Computed values

At the HSE06 on r2SCAN geometries level, anatase TiO2 (I41/amd) with Zr on 6.25% of the Ti sites (1.8×10²¹ cm⁻³) (periodic array of neutral dopants, at the undoped r2SCAN lattice, no spin-orbit coupling) (remark: not checked against measurements) shows a free carriers per dopant in the host bands of 0.00, a calculated host E_g without dopants of 3.605 eV and a calculated eigenvalue gap between occupied and empty bands of the doped system on the k-mesh used of 3.639 eV.

At the harmonic transition-state theory on rev-vdW-DF2 level, the decomposition of surface-bound CH2CHC to surface-bound CHCHC and hydrogen adatom on Ir(100) (remark: this method missed its lab check on barriers) shows a log10 of the forward rate coefficient in s⁻¹ at 200 °C of 8.3, a log10 of the forward rate coefficient in s⁻¹ at 300 °C of 9.1, a log10 of the forward rate coefficient in s⁻¹ at 400 °C of 9.6 and a log10 of the reverse reaction rate per site in s⁻¹ at unit coverages and 300 °C of 6.5.

At the rev-vdW-DF2 level, OOH adsorbed on Rh(111) already carrying 3.0 PF3 adsorbates per square nanometre (A = 1.01 nm²) (remark: this method missed its lab check on clean surfaces; an adsorbed state may be short-lived) shows a ΔE_f [H2O(g)/H2(g) reference] of 3.04 eV.

At the ωB97M-V/SMD//B3LYP-D4 level, the third intermediate in the aqueous cleavage of the Si-O bond of Si(NH2)2(OH)-OSiH3 (a cluster model of silicon oxynitride) by HO2⁻ (keeping its O-O bond) (3 further explicit waters, etchant at 1 mol/L, associative path; at this point: adduct) shows a Wiberg bond order between the central Si and the leaving O of 0.54, an IAO-derived charge of the silicon center of 1.75 e and a charge of the departing O atom in the intrinsic atomic orbital basis of -1.04 e.

According to HISS, a Si vacancy near the interface of HfO2/SiO2 on (110)-oriented Si (6.5 Å into the Si from interface 4, the lower (110) face of Si against SiO2, at a site bonded to 4 Si, Fermi level at the VBM of Si, against Si) (remark: one site in one model; a nearby site is lower; a lower state of another sort isn't counted; not checked against measurements) has an E_form(q = +2) of 4.31 eV, an E_form(q = +1) of 4.23 eV, an E_form(q = -1) of 5.51 eV and an E_form(q = -2) of 6.76 eV.

At the r2SCAN+rVV10 level, the etch step (*O)2SiF2 + HF(g) → (*O)SiF3 + *OH (HF breaking the Si-O back bond, with a neighbouring group of the surface as the proton's relay; once the site has reacted with 1 HF) on α-cristobalite SiO2(101) with 4.9 NH2 per nm² (in-plane cell area of 1.63 nm²) (remark: the surface is metastable, as it has a lower form) shows a zero-point vibrational energy (ZPVE) correction to the barrier height from the adsorbed state of -0.05 eV, a zero-point vibrational energy (ZPVE) contribution to the transition state energy relative to isolated reactants of 0.04 eV, a vibrational zero-point correction to ΔE_ads of the unreacted molecule of 0.09 eV and a ZPE correction to the reaction energy (separated reactants → product) of 0.12 eV.

At the r2SCAN ΔSCF level, an O atom (neighbours Ga at 1.85 Å (which has 4 O), Ga at 1.86 Å (4 O), Zn at 1.99 Å (4 O)) in amorphous Ga-Zn mixed oxide with a molar Ga-to-Zn ratio of 2:1 (quenched, defect-free, sample ID 8) (remark: not checked against measurements; a learned potential made the glass) shows an O 1s chemical shift in binding energy, referenced to the average of all O sites in the defect-free film of 0.09 eV.

At the r2SCAN+rVV10 level, 2-atom Mg nucleus on an Al(111) substrate (lowest-energy 3D or upright configuration) shows a minimum Mg–Mg distance within the cluster of 3.05 Å, a distance to the nearest surface Al atom of 2.81 Å, a total Hirshfeld spin moment of the cluster of 0.0 μ_B and a cluster/support interaction energy with the isolated cluster kept at its adsorbed geometry (positive for attraction) of 1.71 eV.

According to RPBE, Mg_Rh at the Σ5 (310)[001] STGB of CsCl-type RhAl (1 solute atom per 0.84 nm²) (remark: not checked against measurements) has a Rice-Wang ΔW_sep per solute, most favorable free-surface site on either side of the fracture (< 0 embrittling) of -1.79 eV.

At the r2SCAN level, monoclinic (P21/c) ZrO2 with Sc on 6.25% of the cation sites and W on 3.12% of the cation sites (stress-free, one quasi-random Zr29Sc2WO64 cell) shows a mean static dielectric constant at fixed strain of 20.5, a smallest eigenvalue of the static ε_r tensor at zero strain change of 16.7, a median principal value of the static relative permittivity tensor, constant strain of 21.5 and a highest principal static relative permittivity at constant strain of 23.4.

At the transition-state theory on r2SCAN+rVV10 level, the reaction SiHCl3(g) → SiHCl2* + Cl* (dissociative adsorption; SiHCl2 goes to the Ge atom and Cl to the Sn atom) at neighbouring atoms of two dimers in one row (bare Ge and bare Sn) on hydrogen-passivated (2×1) reconstruction of the germanium (001) surface, outside the reaction site (surface supercell of 2.56 nm²) (remark: this method missed its lab check on barriers) shows a log10(rate/s⁻¹) per free site from the gas at 1 Torr, 300 °C of 0.8, a log10(rate/s⁻¹) per free site from the gas at 1 Torr, 400 °C of 0.9, a log10(rate/s⁻¹) per free site from the gas at 1 Torr, 500 °C of 0.9, a log10 k (s⁻¹) for barrier crossing from the adsorbed state, 300 °C of 8.2, a log10 k (s⁻¹) for barrier crossing from the adsorbed state, 400 °C of 8.7 and a log10 k (s⁻¹) for barrier crossing from the adsorbed state, 500 °C of 9.1.

According to HSE06-D3(BJ)//r2SCAN+rVV10, the etch step *GaF + *NH + HF(g) + H2O(g) → *GaF-F + *NH-H + H2O(g) (HF splitting its H-F bond over GaF and NH, with H2O as the proton's relay) on GaN(10-10), with one F on each top Ga and one H on each top N (0.99 nm² cell) has a calculated E_g of the thin slab before reaction, surface states included of 3.86 eV, a vacuum-referenced highest occupied eigenvalue of the slab prior to the step of -8.71 eV, a lowest unoccupied level of the slab relative to the vacuum level before reaction of -4.86 eV, a calculated E_g (thin slab with surface states, after the step, any gaseous product desorbed) of 3.86 eV, a highest occupied orbital energy ε_HOMO of the slab relative to E_vac (post-step, any volatile product removed) of -9.00 eV and an E_LUMO − E_vac of the slab (after the step, any gaseous product desorbed) of -5.13 eV.

At the ωB97M-V/C-PCM//B3LYP-D4 level, aqueous-phase Si–N bond scission by F⁻/NH4⁺ in the SiN_x model cluster Si(NHSiH3)F2-NHSiH3 (reactants plus 3 explicit H2O, preformed etchant complex conc. 1 M, associative mechanism) (remark: this method missed its lab check) shows a Gibbs energy change ΔG for forming the prereaction complex from the separated reactants at 25 °C of 25.7 kJ/mol, a Gibbs energy of activation Δ‡G for TS1 measured from the isolated reactants (formation of the Si-F bond, 25 °C) of 36.0 kJ/mol, a free energy of intermediate 1 (adduct) at 25 °C with respect to the separated reactants of -12.9 kJ/mol, a G_rel of the 2nd TS (H transfer, 25 °C, reference: reactants at infinite separation) of 25.1 kJ/mol, a Gibbs free energy of the second intermediate (adduct) relative to the separated reactants at 25 °C of 8.6 kJ/mol and a Gibbs energy ΔG of transition state 3 (silicon–oxygen bond formation) at 25 °C with respect to the reactants at infinite separation of 38.6 kJ/mol.

According to PBE0-D3(BJ)//ωB97X-D3(BJ), the post-reaction complex for the gas-phase ligand metathesis AlF3 + SiCl(CH3)3 → AlClF2 + SiF(CH3)3 (multiplicity = 1) (remark: not checked against measurements) has an enthalpy relative to the separated reactants at 298 K of -117.1 kJ/mol.

According to TASK on r2SCAN geometries, P-doped ZnO (P63mc, 6.25% of Zn sites substituted, 2.6×10²¹ cm⁻³) (neutral dopants repeated periodically, r2SCAN lattice constants of the undoped host, site symmetry m (C_s), SOC neglected) (remark: not checked against measurements) has a penetration of the Fermi level into the conduction band of the impurity-free host with as many electrons in a uniform positive background of 1.741 eV.

At the HSE06 level, (V_O + N) near the interface of amorphous SiO2 with overlying orthorhombic HfO2(100) (in orthorhombic HfO2, 0.7 Å from interface 1) (remark: one site in one model; a lower state of another sort isn't counted; the defect moves or rebonds away from this site; includes a wider rearrangement of the stack; its depth differs with its charge; not checked against measurements) shows a binding energy (positive if bound) relative to a free N atom (Fermi level at the VBM of orthorhombic HfO2) of 7.86 eV.

According to r2SCAN, a Ga atom (bonded to 5 O; 3.37 Å from the defect) at interstitial H (charge -1; as a hydroxyl; nearest metals Ga at 2.4 Å, Ga at 2.5 Å, Ga at 2.8 Å, Ga at 3.0 Å and Ga at 3.0 Å) in am-Ga2O3 (remark: such values missed their lab check; a learned potential made the glass; metals trap two of the electrons; includes a lasting rearrangement of the glass; the sign means little, as η is near 1) has a ⁷¹Ga quadrupolar coupling constant C_Q of -19.0 MHz and an EFG tensor asymmetry of 0.99.

At the r2SCAN-D4//ωB97X-D3(BJ) level, the gas-phase protolysis Sc(Me-amd)Cp2 + CH3OH → Sc(Me-amd)(CH3O)Cp + CpH (Me-amd: N,N'-dimethylacetamidinate) (remark: the same calculation in ωB97M-V missed its lab check on transition metals' reaction enthalpies) shows a H(products) − H(reactants) at 298 K of 16.8 kJ/mol.

According to G0W0@ωB97X-D3(BJ)//ωB97X-D3(BJ), gaseous InMe3(NHMe2) (name: (dimethylamine)trimethylindium) (remark: not checked against measurements) has a binding energy of occupied level 2, counted from the highest, with levels of like energy grouped of 10.2 eV, a binding energy of occupied level 3, counted from the highest, with levels of like energy grouped of 12.9 eV, a binding energy of occupied level 4, counted from the highest, with levels of like energy grouped of 13.1 eV, a binding energy of occupied level 5, counted from the highest, with levels of like energy grouped of 14.1 eV, a binding energy of occupied level 6, counted from the highest, with levels of like energy grouped of 14.8 eV and a binding energy of occupied level 7, counted from the highest, with levels of like energy grouped of 16.0 eV.

At the r2SCAN on r2SCAN+rVV10 geometries level, a surface Zr atom (bonded to 6 O, and to F of the adsorbate; 1.1 Å below the adsorbate-free surface's top heavy atom; one of 2 alike) beside intact adsorbed hexafluorobutadiene on bare (-111) surface of monoclinic ZrO2 (surface coverage 0.75 nm⁻²) (remark: at best metastable, as a reacted form is lower) shows a Bader atomic charge q(Zr) in the electronic ground state of 2.66 e, a QTAIM charge of Zr in the presence of the core hole, including the hole's charge of 2.69 e and a full span of initial-state Zr 3d5/2 XPS shifts within the set of like atoms (highest − lowest) of 0.19 eV.

At the PBEsol on HSE06 geometries level, F on O's site next to Zr on La's site in hexagonal La2O3 (P-3m1) (charge -1, spin 1/2, on the O site with 6 La at a mean 2.73 Å, about C1 symmetry, nucleus: Zr with 5 O at 2.05 to 2.20 Å, part of the defect, 4.22 Å from the atom with the most spin) (remark: the cell is far too small for this state; the isotropic part lacks core polarization) shows a ⁹¹Zr dipolar hyperfine term T (A∥ = a_iso + 2T) of -1.27 MHz.

At the optB86b-vdW on r2SCAN geometries level, ruthenium substituting for molybdenum in Mo3Al (Pm-3n, No. 223) (remark: not checked against measurements) shows a Ru impurity formation energy, referenced to bulk Ru and bulk Mo of 0.16 eV.

According to RPBE on rescaled r2SCAN geometries, a free-standing 1.95 nm thick (100) film of titanium monosilicide (Pnma, No. 62) (slab of 24 atomic layers cleaved to leave Ti 0.86 Å above the underlying Si plane on each face) (remark: not checked against measurements) has an energy ΔE above the bulk crystalline phase (T = 0 K) of 0.205 eV per atom and an effective surface energy γ_eff at 0 K (excess energy per nominal area) of 2.13 J m⁻².

At the r2SCAN level, an In atom (bonded to 5 O at 2.04 to 2.25 Å) in In-Ga-Zn oxide (amorphous, 5:1:6 metal atomic ratio) (quenched, defect-free, sample ID 5) (remark: such values missed their lab check, which had only other elements; a learned potential made the glass) shows an indium-115 quadrupolar coupling C_Q of -128 MHz and an EFG tensor asymmetry of 0.44.